First-principles data

Task: estimate the r²SCAN+rVV10 result for F-43m AlSb(111)B on R-3m GeSb2Te4(0001).
Answer: interfacial work of separation 0.421 J m⁻², closest atomic contact across the interface 2.67 angstrom and potential step due to the interface dipole 0.412 eV